First-principles data

Within r²SCAN+rVV10, a 2D sheet of InGaSe2 (two layers, turned 180°, Se over a hollow) (remark: doubtful) is found to have an ionisation energy of 6.02 eV.

PtPdSiGe in Pc (2 + 2 superlattice) was studied in PET-OMAD-S (machine-learned potential), where its average volume per atom equals 15.4 A^3/atom.

A 2D sheet of MoSeTe was studied in PBE+D3(BJ) (remark: doubtful), where its ionisation energy equals 5.47 eV.

InBN2 in P3m1 was studied in vdW-DF-cx, where its ΔEf equals 0.02 eV atom⁻¹.

Co2Ni2SiGe3 in Pm (1 + 1 superlattice) was studied in r²SCAN, where its density of states within about 0.4 eV of the Fermi energy equals 0.332 states/eV per atom.

Within WC, ZnHgHf2O6 in R32 (1 + 1 superlattice) is found to have a calculated energy band gap of 1.87 eV.

BaSrCuO2Te in P4/mmm (2 + 2 superlattice) was studied in MACE-MPA-0 (machine-learned potential), where its modulus of rigidity (Hill average) equals 32.46 GPa, its E_VRH equals 82.35 GPa, its second-order elastic constant C11 equals 121.0 GPa, its second-order elastic constant C12 equals 58.45 GPa, its second-order elastic constant C13 equals 28.35 GPa and its second-order elastic constant C33 equals 82.03 GPa.

Within GGA-PBEsol, Zn2SeS in Cm is found to have an average volume per atom of 20.8 A^3/atom.